First-principles data

MgHPO3·6H2O in R3
functional: r²SCAN+rVV10
density of states effective mass for electrons: 0.80 m_e
effective density of states in the conduction band at 300 K: 1.8e+19 cm⁻³
energy offset of the second conduction band from the first: 2.32 eV
density of states effective mass of holes: 18 m_e
300 K effective density of valence-band states NV: 1.9e+21 cm⁻³
splitting of the top two valence bands: 0.36 eV

Na2PbV2O7 in R32
functional: r2SCAN meta-GGA
density of states effective mass for electrons: 12 m_e
effective density of states in the conduction band at 300 K: 9.8e+20 cm⁻³
energy offset of the second conduction band from the first: 0.00 eV
hole eff. mass: 4.1 m_e
density of states effective mass of holes: 3.8 m_e
300 K effective density of valence-band states NV: 1.9e+20 cm⁻³